First-principles data

## LaScPt2Ge2 [P-3m1]
MS-B86bl results
enthalpy of formation: -1.2 eV/atom

## POBr [P4/nmm]
rev-vdW-DF2 results
enthalpy of formation: -0.7 eV/atom